Simulation summary

Within LDA, a (11-20)-oriented surface of Al2Cu (P-3m1) (t_film = 5.7 Å) (remark: doubtful: it includes the strain energy of another functional's geometry) is found to have a surface energy of 1.27 J/m².

A (100)-oriented surface of orthorhombic PtSi (Pnma) (t_film = 8.5 Å) was studied in GGA-PBE, where its surface energy equals 1.46 J/m².

The (0001) surface of beta-Ge3N4 (P63/m) (6.2 Å film) was studied in PBE+D3 (remark: doubtful: it includes the strain energy of another functional's geometry), where its surface energy equals 2.03 J/m².

Within PET-OMat-S (machine-learned potential), a (100)-oriented surface of monoclinic NaNiO2 (t_film = 5.0 Å) is found to have a surface energy of 1.07 J/m².

Within r²SCAN, the (001) surface of RhTe2 (Pa-3) (6.4 Å film) is found to have a surface energy of 0.52 J/m².

A (11-20)-oriented surface of YTe (P63/mmc) (t_film = 10.6 Å) was studied in MACE-MPA-0 (machine-learned potential), where its surface energy equals 0.67 J/m².

Within MACE-MPA-0+D3(BJ) (machine-learned potential), a (100)-oriented surface of Ga4AlP5 (I-4m2) (t_film = 7.8 Å) is found to have a surface energy of 1.01 J/m².

A (100)-oriented surface of MgSiO3 (C2/m) (t_film = 10.3 Å) was studied in LDA (remark: doubtful: it includes the strain energy of another functional's geometry), where its surface energy equals 1.66 J/m².

Within GGA-PBEsol, a (010)-oriented surface of baddeleyite-type HfO2 (t_film = 7.7 Å) is found to have a surface energy of 2.74 J/m².

A (110)-oriented surface of Ni2GeSi (Pmm2) (t_film = 4.6 Å) was studied in MACE-MPA-0 (machine-learned potential), where its surface energy equals 0.82 J/m².

Within PET-OMat-S (machine-learned potential), a (0001)-oriented surface of hcp Cd (P63/mmc) (t_film = 7.9 Å) is found to have a surface energy of 0.26 J/m². In experiments on Cd (phase not stated), the mean surface energy is 0.675 J/m² (563 to 573 K).

The (100) surface of WMoN2 (Imm2) (8.6 Å film) was studied in r²SCAN+rVV10 (remark: doubtful: it includes the strain energy of another functional's geometry), where its surface energy equals 2.33 J/m².

Within LDA, a (110)-oriented surface of Ti2NbN3 (I4/mmm) (t_film = 8.6 Å) (remark: doubtful: it includes the strain energy of another functional's geometry) is found to have a surface energy of 1.76 J/m².

Within GGA-PBEsol, the (110) surface of NiCuSe2S2 (P2/m) (11.6 Å film) is found to have a surface energy of 0.30 J/m².

Within r²SCAN, a (100)-oriented surface of YSc2InN4 (I-4m2) (t_film = 4.6 Å) is found to have a surface energy of 1.03 J/m².

Within LDA, a (110)-oriented surface of NiCuAl2 (P4/mmm) (t_film = 8.2 Å) (remark: doubtful: it includes the strain energy of another functional's geometry) is found to have a surface energy of 1.66 J/m².